According to TASK, Sr3CdO4 [R-3c] has a computed direct–fundamental bandgap difference (TASK) of 0.00 eV. According to TASK, Ag2BeSiS4 [I-4] has a computed direct–fundamental bandgap difference (TASK) of 0.15 eV. According to TASK, CdZnTe2 [I-42d] has a computed direct–fundamental bandgap difference (TASK) of 0.00 eV. At the TASK level, lithium metagermanate [Cmc2_1] shows a computed direct–fundamental bandgap difference (TASK) of 0.13 eV.